| Crystal | Functional | Separation work [J m⁻²] | Shortest interatomic distance across the interface [Å] | Dipole potential step across the interface [eV] |
|---|---|---|---|---|
| HgI₂ (001) [P4₂/nmc] on a PbSe (100) [Fm3̄m] substrate | r²SCAN+rVV10 | 0.31 | 3.87 | 0.11 |